{"compound": "bare Cu(111)", "system": "surface Cu atom (bonded to 9 Cu, and to B of the adsorbate; level with the adsorbate-free surface's top heavy atom; one of 2 alike) beside the adsorbed product of the step BCl3 → BCl2* + Cl*, coverage 1.14 per nm²", "method": "r2SCAN ΔSCF on r2SCAN+rVV10 geometries", "remark": "its lab check passed, but had no case like this; the product may have lower forms", "core-level Cu 2p3/2 binding energy (from the Fermi level, calibrated to one measured line) [eV]": 932.96, "core-level Cu 2p3/2 binding-energy shift (relative to the substrate's own line) [eV]": 0.16, "initial-state part of the Cu 2p3/2 shift (relative to the substrate's own line) [eV]": 0.19, "final-state (screening) part of the Cu 2p3/2 shift (relative to the substrate's own line) [eV]": -0.03}